{"compound": "tetragonal MnFeNi4GaSi", "space_group": "P4mm", "system": "superlattice, 2/2 stacking", "method": "MACE-MPA-0 (machine-learned potential)", "Hill shear modulus [GPa]": 68.04, "aggregate Young's modulus Y (VRH) [GPa]": 179.7, "Poisson's ratio (Hill)": 0.321, "polycrystalline P-wave velocity [km/s]": 5.720, "aggregate shear-wave velocity V_S [km/s]": 2.938, "Debye temperature derived from elastic moduli [K]": 431.8}
{"compound": "monoclinic TaVNi6", "space_group": "P2_1/m", "system": "superlattice, 2/2 stacking", "method": "PET-OMat-S (machine-learned potential)", "Hill shear modulus [GPa]": 88.10, "aggregate Young's modulus Y (VRH) [GPa]": 232.4, "Poisson's ratio (Hill)": 0.319, "polycrystalline P-wave velocity [km/s]": 5.666, "aggregate shear-wave velocity V_S [km/s]": 2.921, "Debye temperature derived from elastic moduli [K]": 428.4}
{"compound": "Al3Ga3N3P2As", "space_group": "P1", "system": "2 + 2 superlattice", "method": "SevenNet-0 (machine-learned potential)", "Hill shear modulus [GPa]": 31.40, "aggregate Young's modulus Y (VRH) [GPa]": 83.21, "Poisson's ratio (Hill)": 0.325, "estimated Vickers hardness (empirical correlation) [GPa]": 4.742, "polycrystalline P-wave velocity [km/s]": 5.468, "aggregate shear-wave velocity V_S [km/s]": 2.785}
{"compound": "orthorhombic CdHgAs4", "space_group": "F222", "method": "PET-OMAD-S (machine-learned potential)", "Hill shear modulus [GPa]": 17.08, "aggregate Young's modulus Y (VRH) [GPa]": 44.80, "Poisson's ratio (Hill)": 0.311, "polycrystalline P-wave velocity [km/s]": 3.037, "aggregate shear-wave velocity V_S [km/s]": 1.589, "Debye temperature derived from elastic moduli [K]": 180.8}
{"compound": "Mg2HgAs2", "space_group": "P3m1", "method": "DFT (PBEsol)", "Hill shear modulus [GPa]": 19.77, "aggregate Young's modulus Y (VRH) [GPa]": 53.31, "C11 [GPa]": 90.76, "C12 [GPa]": 55.92, "C13 [GPa]": 35.60, "C33 [GPa]": 92.59}
{"compound": "tetragonal Cs2Cd2PSb", "space_group": "P4mm", "method": "PET-OMat-S (machine-learned potential)", "Hill shear modulus [GPa]": 10.85, "aggregate Young's modulus Y (VRH) [GPa]": 26.53, "C11 [GPa]": 39.25, "C12 [GPa]": 9.18, "C13 [GPa]": 9.53, "C33 [GPa]": 17.97}
{"compound": "orthorhombic MoIrCo2", "space_group": "Amm2", "method": "MACE-MPA-0 (machine-learned potential)", "Hill shear modulus [GPa]": 135.7, "aggregate Young's modulus Y (VRH) [GPa]": 347.4, "highest phonon frequency at q = 0 for the cell used in the calculation [1/cm]": 218.5, "Poisson's ratio (Hill)": 0.280, "polycrystalline P-wave velocity [km/s]": 5.802, "aggregate shear-wave velocity V_S [km/s]": 3.205}
{"compound": "orthorhombic TiCoB3", "space_group": "Cmcm", "method": "PET-OMat-S (machine-learned potential)", "Hill shear modulus [GPa]": 202.2, "aggregate Young's modulus Y (VRH) [GPa]": 482.7, "Poisson's ratio (Hill)": 0.194, "polycrystalline P-wave velocity [km/s]": 9.749, "aggregate shear-wave velocity V_S [km/s]": 6.008, "Debye temperature derived from elastic moduli [K]": 976.4}
{"compound": "tetragonal Mo2CoNi", "space_group": "I4/mmm", "method": "SevenNet-l3i5 (machine-learned potential)", "Hill shear modulus [GPa]": 54.10, "aggregate Young's modulus Y (VRH) [GPa]": 152.2, "C11 [GPa]": 309.4, "C12 [GPa]": 293.4, "C13 [GPa]": 220.1, "C33 [GPa]": 366.8}
{"compound": "orthorhombic Pd4Ag2ZnHg", "space_group": "Pmmm", "system": "superlattice, 3/3 stacking", "method": "MACE-MPA-0 (machine-learned potential)", "Hill shear modulus [GPa]": 35.20, "aggregate Young's modulus Y (VRH) [GPa]": 95.91, "Poisson's ratio (Hill)": 0.362, "polycrystalline P-wave velocity [km/s]": 3.786, "aggregate shear-wave velocity V_S [km/s]": 1.758, "Debye temperature derived from elastic moduli [K]": 231.4}
{"compound": "orthorhombic HfZrGa2Sn4", "space_group": "Cmmm", "system": "superlattice, 1/1 stacking", "method": "PET-OMAD-S (machine-learned potential)", "Hill shear modulus [GPa]": 25.29, "aggregate Young's modulus Y (VRH) [GPa]": 69.42, "Poisson's ratio (Hill)": 0.372, "polycrystalline P-wave velocity [km/s]": 3.751, "aggregate shear-wave velocity V_S [km/s]": 1.691, "Debye temperature derived from elastic moduli [K]": 206.6}
{"compound": "rhombohedral SrAsH", "space_group": "R3m", "method": "MACE-MPA-0 (machine-learned potential)", "Hill shear modulus [GPa]": 22.92, "aggregate Young's modulus Y (VRH) [GPa]": 57.88, "C11 [GPa]": 68.26, "C12 [GPa]": 29.75, "C13 [GPa]": 25.46, "C33 [GPa]": 67.95}
{"compound": "orthorhombic Mo2W2Ir2PtAg", "space_group": "Pmm2", "system": "superlattice, 1/1 stacking", "method": "SevenNet-0 (machine-learned potential)", "Hill shear modulus [GPa]": 58.08, "aggregate Young's modulus Y (VRH) [GPa]": 164.1, "highest phonon frequency at q = 0 for the cell used in the calculation [1/cm]": 184.7, "Poisson's ratio (Hill)": 0.413, "polycrystalline P-wave velocity [km/s]": 4.852, "aggregate shear-wave velocity V_S [km/s]": 1.869}
{"compound": "VWBC", "space_group": "Pmn21", "system": "1 + 1 superlattice", "method": "PET-OMat-S (machine-learned potential)", "Hill shear modulus [GPa]": 110.3, "aggregate Young's modulus Y (VRH) [GPa]": 290.6, "Poisson's ratio (Hill)": 0.317, "polycrystalline P-wave velocity [km/s]": 6.339, "aggregate shear-wave velocity V_S [km/s]": 3.279, "Debye temperature derived from elastic moduli [K]": 500.3}
{"compound": "trigonal Mg4NiPdAl2", "space_group": "P-3m1", "system": "superlattice, 2/2 stacking", "method": "MACE-MPA-0 (machine-learned potential)", "Hill shear modulus [GPa]": 42.25, "aggregate Young's modulus Y (VRH) [GPa]": 106.5, "Poisson's ratio (Hill)": 0.261, "polycrystalline P-wave velocity [km/s]": 5.901, "aggregate shear-wave velocity V_S [km/s]": 3.356, "Debye temperature derived from elastic moduli [K]": 427.8}
{"compound": "Mo3WTe2S2Se4", "space_group": "Pm", "system": "2 + 2 superlattice", "method": "MACE-MPA-0+D3(BJ) (machine-learned potential)", "Hill shear modulus [GPa]": 32.20, "aggregate Young's modulus Y (VRH) [GPa]": 80.79, "highest phonon frequency at q = 0 for the cell used in the calculation [1/cm]": 411.4, "Poisson's ratio (Hill)": 0.255}
{"compound": "orthorhombic WPtRhCo", "space_group": "Pma2", "system": "superlattice, 2/2 stacking", "method": "SevenNet-0 (machine-learned potential)", "Hill shear modulus [GPa]": 57.00, "aggregate Young's modulus Y (VRH) [GPa]": 159.3, "Poisson's ratio (Hill)": 0.398, "polycrystalline P-wave velocity [km/s]": 4.585, "aggregate shear-wave velocity V_S [km/s]": 1.890, "Debye temperature derived from elastic moduli [K]": 263.8}
{"compound": "rhombohedral NbS2H", "space_group": "R3m", "method": "r2SCAN+D3(BJ)", "Hill shear modulus [GPa]": 38.44, "aggregate Young's modulus Y (VRH) [GPa]": 95.11, "C11 [GPa]": 242.6, "C12 [GPa]": 75.16, "C13 [GPa]": 9.66, "C33 [GPa]": 48.31}
{"compound": "Ga2B2P3Sb", "space_group": "P3m1", "method": "MACE-MPA-0 (machine-learned potential)", "Hill shear modulus [GPa]": 10.50, "aggregate Young's modulus Y (VRH) [GPa]": 28.51, "C11 [GPa]": 106.9, "C12 [GPa]": 44.49, "C13 [GPa]": 5.52, "C33 [GPa]": 35.18}
{"compound": "Sc2NiPd", "space_group": "P4/mmm", "system": "1 + 1 superlattice", "method": "SevenNet-l3i5 (machine-learned potential)", "Hill shear modulus [GPa]": 21.33, "aggregate Young's modulus Y (VRH) [GPa]": 59.85, "Poisson's ratio (Hill)": 0.403, "polycrystalline P-wave velocity [km/s]": 4.610, "aggregate shear-wave velocity V_S [km/s]": 1.858, "Debye temperature derived from elastic moduli [K]": 243.0}
{"compound": "tetragonal Mg2Ag2AsP", "space_group": "P4mm", "system": "superlattice, 1/1 stacking", "method": "DFT (PBEsol)", "Hill shear modulus [GPa]": 31.52, "aggregate Young's modulus Y (VRH) [GPa]": 83.81, "highest phonon frequency at q = 0 for the cell used in the calculation [1/cm]": 294.9, "Poisson's ratio (Hill)": 0.329, "polycrystalline P-wave velocity [km/s]": 4.661, "aggregate shear-wave velocity V_S [km/s]": 2.351}
{"compound": "monoclinic Mo2RuPtSi2", "space_group": "P2_1/c", "system": "superlattice, 2/2 stacking", "method": "PET-MAD-S 1.6 (machine-learned potential)", "Hill shear modulus [GPa]": 73.99, "aggregate Young's modulus Y (VRH) [GPa]": 200.2, "Poisson's ratio (Hill)": 0.353, "polycrystalline P-wave velocity [km/s]": 5.526, "aggregate shear-wave velocity V_S [km/s]": 2.633, "Debye temperature derived from elastic moduli [K]": 364.9}
{"compound": "tetragonal Nb5RuSi2", "space_group": "P-4m2", "method": "MACE-MPA-0 (machine-learned potential)", "Hill shear modulus [GPa]": 85.71, "aggregate Young's modulus Y (VRH) [GPa]": 226.0, "C11 [GPa]": 360.4, "C12 [GPa]": 121.8, "C13 [GPa]": 127.7, "C33 [GPa]": 389.8}
{"compound": "Fe3Pt4Ni", "space_group": "I4/mmm", "method": "EAM (force field)", "Hill shear modulus [GPa]": 55.05, "aggregate Young's modulus Y (VRH) [GPa]": 152.0, "C11 [GPa]": 271.4, "C12 [GPa]": 188.3, "C13 [GPa]": 194.8, "C33 [GPa]": 221.2}